DFT results

r²SCAN predicts that an O atom (bonded to 3 In and 1 Ga; 2.74 Å from the defect) at an O vacancy (charge 0; the missing O was bonded to 2 In, 1 Ga and 1 Zn; nearest metals Zn at 1.5 Å, Ga at 1.6 Å, In at 2.3 Å, In at 2.6 Å and Zn at 3.8 Å) in InGaZnO4 in a low-density amorphous state at 5.53 g/cm³ (remark: such values missed their lab check; a learned potential made the glass) has a ¹⁷O quadrupolar coupling constant C_Q of -2.71 MHz and a quadrupolar asymmetry parameter η_Q of 0.35.

LAK on r²SCAN geometries gives an O atom (bonded to 3 In and 1 Zn; 3.67 Å from the defect) at interstitial H (charge -1; as a hydroxyl; nearest metals Zn at 2.4 Å, In at 2.6 Å, Zn at 2.6 Å, In at 2.7 Å and Zn at 2.9 Å) in amorphous In-Ga-Zn oxide (In:Ga:Zn = 5:1:3) (remark: such values missed their lab check; a learned potential made the glass; it may ionize in a larger cell; metals trap two of the electrons, and in HSE06 such forms are almost never as stable as charge +1; includes a lasting rearrangement of the glass) a ¹⁷O quadrupolar coupling constant C_Q of -2.23 MHz.